r2SCAN predicts that the In$_{Ge}$ defect (site 3 of 3) in γ-PbGe$_{4}$O$_{9}$ (1 in 8) has a total spin magnetic moment of the cell of 1 Bohr magnetons and a largest atomic spin magnetic moment of 0.146 Bohr magnetons. r2SCAN gives the (010) facet of monoclinic FrCuAs (space group C2/m) (8.3 Å film) a DOS within ~0.2 eV of E$_{F}$ of 0.950 states/eV per atom. r2SCAN predicts that the Te$_{Sb}$ defect (site 2 of 2) in monoclinic Rb$_{3}$KAg$_{2}$Sb$_{2}$ (space group Pm) (1 in 8) has a calculated largest energy gap near the Fermi level of 1.172 eV and a calculated HOMO-LUMO energy gap ΔE$_{HL}$ of 0.000 eV. DD-PBE0 predicts that Lu substituting for Ag in AgBC4N4 (space group P-43m) (1 in 4) (remark: doubtful: differences from other cells or methods may come from unequal k-meshes, smearings or other settings) has a largest atomic spin magnetic moment of 0.281 Bohr magnetons. PBEsol predicts that the (101) facet of tetragonal Hf$_{3}$Ru$_{2}$Pd (space group P4/mmm) (12.1 Å film) has a specific surface energy of 2.49 J/m^2. r2SCAN+rVV10 predicts that the (10$\bar{1}$0) facet of hexagonal PdSn (space group P6$_{3}$/mmc) (10.6 Å film) has a specific surface energy of 1.22 J/m^2. r2SCAN+SOC gives the Zn$_{Ca}$ defect in cubic Ca$_{3}$AlO (space group Pm$\bar{3}$m) (1 in 24) (remark: doubtful) a substitution energy of 1.91 eV. r2SCAN gives the (11-20) surface of Si3CGe2 (space group P3m1) (3.6 Å film) an E$_{vac}$ − E$_{VBM}$ of 5.15 eV. PET-MAD-S 1.6 (machine-learned potential) predicts that monoclinic Pd$_{3}$AuCu$_{2}$Sn$_{8}$ (space group Pm) has an arithmetic mean of the Voigt and Reuss shear moduli of 25.77 GPa, a modulus of elasticity (Hill average) of 70.00 GPa, a highest phonon frequency at q = 0 for the cell used in the calculation of 208.4 cm^-1, a mixing enthalpy with respect to R$\bar{3}$m Pd$_{2}$CuSn$_{4}$ and R$\bar{3}$m Au$_{2}$CuSn$_{4}$ of -2.901 meV atom⁻¹, an isotropic Poisson ratio (VRH) of 0.358 and an aggregate compressional wave velocity V$_{P}$ of 3.628 km/s. r2SCAN predicts that tetragonal YCu$_{2}$O$_{4}$ (space group I4$_{1}$/a) has a formation energy from the elements of -1.94 eV per atom. rVV10 predicts that a free-standing 2D crystal of orthorhombic CoTeI (space group Pmmn) (1 layer) has a cleaving energy of 0.40 J/m^2. TM predicts that the (100) facet of monoclinic PtPd$_{6}$Ag$_{2}$ (space group C2/m) (16.6 Å film) has a DOS within ~0.2 eV of E$_{F}$ of 1.429 states/eV per atom. LDA predicts that the Bi$_{Ge}$ defect in a sheet of TaGeTe$_{4}$ (1 in 6) (remark: doubtful: the cells may differ in a second way, such as a distortion that only some of them made, so their differences needn't come from the stated change) has an electron work function of 4.85 eV. PBE0 predicts that the Sb$_{Si}$ defect in MgSiO$_{3}$ ilmenite (1 in 8) has a calculated largest energy gap near the Fermi level of 3.494 eV, a calculated HOMO-LUMO energy gap ΔE$_{HL}$ of 2.281 eV, a total spin magnetic moment of the cell of 1 Bohr magnetons and a largest atomic spin magnetic moment of 0.367 Bohr magnetons. In experiments on undoped MgSiO3 (enstatite, Pbca), the band gap is 8.8 eV (300 K, normal-incidence specular reflectance). HSE06 gives the (10$\bar{1}$0) facet of hexagonal Ru$_{5}$Ir (space group P$\bar{6}$2m) (12.1 Å film) a calculated electronic band gap of 0.00 eV. PBEsol predicts that the neutral V$_{Ga}$ defect (next to 1 As and 3 Sb) in monoclinic In$_{5}$Ga$_{2}$AsSb$_{6}$ (space group Cm) (42-atom cell) (remark: doubtful: the moment doesn't fit the electron count, so bands are partly filled on this k-mesh) has a total spin magnetic moment of the cell of 0.848 Bohr magnetons and a largest atomic spin magnetic moment of 0.117 Bohr magnetons. vdW-DF3-opt2 gives the Cd$_{Ag}$ defect in tetragonal AgGa$_{2}$Se$_{4}$ (space group P$\bar{4}$2m) (1 in 4) (remark: doubtful: it includes the strain energy of another functional's geometry) a substitution energy of -1.15 eV. r2SCAN+SOC gives tetragonal Ba$_{7}$Bi$_{3}$O$_{2}$ (space group I4/mmm) a DOS within ~0.4 eV of E$_{F}$ of 0.460 states/eV per atom. r2SCAN gives the (001) facet of tetragonal BaIn$_{4}$Bi$_{2}$ (space group P4$_{2}$/mnm) (8.0 Å film) a DOS within ~0.2 eV of E$_{F}$ of 0.353 states/eV per atom. HSE06 predicts that the (11$\bar{2}$0) facet of rhombohedral La$_{2}$NiTiO$_{6}$ (space group R$\bar{3}$) (11.1 Å film) (remark: not the ground state) has an E$_{vac}$ − E$_{VBM}$ of 6.41 eV. HSE06 predicts that the neutral H$_{i}$ defect in trigonal ScPbIO$_{6}$ (space group P312) (27-atom cell) (remark: doubtful) has a calculated largest energy gap near the Fermi level of 1.460 eV. AM05 predicts that the P$_{O}$ defect in zircon-type BiVO$_{4}$ (1 in 24) has a total spin magnetic moment of the cell of 1 Bohr magnetons and a largest atomic spin magnetic moment of 0.752 Bohr magnetons. rMS-RPBEl gives the neutral V$_{In}$ defect (next to 4 Pt) in tetragonal BaPtIn$_{3}$ (space group P4/nmm) (30-atom cell) a DOS within ~0.4 eV of E$_{F}$ of 0.478 states/eV per atom. PBEsol gives the (11-20) surface of Co2PdNi4 (space group R-3m) (3.8 Å film) an electron work function of 4.64 eV. PET-OMat-S (machine-learned potential) predicts that monoclinic CdZn$_{4}$S$_{2}$Te$_{3}$ (space group Cm) has a lowest ω$_{opt}$(Γ) (< 0 if imaginary) of 45.44 cm^-1. HSE06 gives rock-salt SrS an arithmetic mean of the Voigt and Reuss shear moduli of 34.39 GPa, a modulus of elasticity (Hill average) of 84.40 GPa, a single-crystal elastic constant C11 of 114.9 GPa, a single-crystal elastic constant C12 of 19.81 GPa, a single-crystal elastic constant C44 of 27.62 GPa and an isotropic Poisson ratio (VRH) of 0.227. N12 predicts that the neutral V$_{Sc}$ defect (next to 6 Ag, 2 Cu and 6 Sc) in orthorhombic Sc$_{6}$Ag$_{5}$Cu (space group Immm) (24-atom cell, from the pure elements) (remark: doubtful: it includes the strain energy of another functional's geometry) has a formation energy of 1.64 eV. LDA gives orthorhombic WPd$_{5}$Pt$_{3}$ (space group Imm2) a DOS within ~0.4 eV of E$_{F}$ of 0.846 states/eV per atom. HSE06 gives the (100) facet of tetragonal EuGa$_{2}$Al$_{2}$ (space group I4/mmm) (6.3 Å film) (remark: doubtful: it includes the strain energy of another functional's geometry) a specific surface energy of 0.95 J/m^2. PBEsol predicts that the neutral V$_{C}$ defect (site 1 of 9) in monoclinic Ge$_{5}$Si$_{2}$C$_{9}$ (space group Pm) (32-atom cell) has a DOS within ~0.4 eV of E$_{F}$ of 0.170 states/eV per atom. PET-MAD-S 1.6 (machine-learned potential) predicts that the (001) facet of monoclinic IrSnSe (space group P2$_{1}$/c) (8.9 Å film) has a specific surface energy of 0.93 J/m^2. SevenNet-0 (machine-learned potential) predicts that Ba5SrTi4O14 (space group Amm2) has a highest phonon frequency at q = 0 for the cell used in the calculation of 706.3 cm^-1 and a mixing enthalpy with respect to I4/mmm Sr$_{3}$Ti$_{2}$O$_{7}$ and I4/mmm Ba$_{3}$Ti$_{2}$O$_{7}$ of 5.969 meV atom⁻¹.